{"compound": "lithium platinum oxide Li7PtO6", "space_group": "R3", "method": "r²SCAN", "magnetization [T]": 0.093, "spin polarization P at the Fermi energy [%]": -97}
{"compound": "NpBrClF", "space_group": "R3m", "method": "r2SCAN+rVV10", "magnetization [T]": 0.48}
{"compound": "intermetallic CaRhBi2", "space_group": "P4/nmm", "method": "r2SCAN+rVV10", "magnetization [T]": 0.042, "spin polarization P at the Fermi energy [%]": 12}
{"compound": "francium plutonium oxide Fr5PuO6", "space_group": "C2/m", "method": "r2SCAN+U", "magnetization [T]": 0.039}
{"compound": "intermetallic TaV5Cr6", "space_group": "Cmmm", "method": "r²SCAN", "magnetization [T]": 0.32, "spin polarization P at the Fermi energy [%]": -71}
{"compound": "intermetallic TiRhIrCu", "space_group": "Pmmm", "method": "r²SCAN", "magnetization [T]": 0.065, "spin polarization P at the Fermi energy [%]": -27}
{"compound": "Mg2Ni2RuZn5", "space_group": "P4/mbm", "method": "r²SCAN", "magnetization [T]": 0.099, "spin polarization P at the Fermi energy [%]": 9}
{"compound": "intermetallic Ni2Cu", "space_group": "P-3m1", "method": "r²SCAN", "magnetization [T]": 0.46, "spin polarization P at the Fermi energy [%]": -73}
{"compound": "Ba7In(BO3)6", "space_group": "R-3", "method": "r²SCAN", "magnetization [T]": 0.024, "spin polarization P at the Fermi energy [%]": -100}
{"compound": "europium indium iodide EuInI3", "space_group": "Cmcm", "method": "r2SCAN+rVV10", "magnetization [T]": 0.40}
{"compound": "intermetallic VIr7", "space_group": "Fm-3m", "method": "r²SCAN", "magnetization [T]": 0.060, "spin polarization P at the Fermi energy [%]": 14}
{"compound": "zinc chromium tin fluoride ZnCrSnF6", "space_group": "Cc", "method": "r2SCAN+U", "magnetization [T]": 0.34}